1. Hg2ZnCd2MgO6 [Cm]: DFT-PBEsol energy of mixing from MgCd2Zn3O6 and MgCd2Hg3O6 in the Cm structure 7.189 meV/atom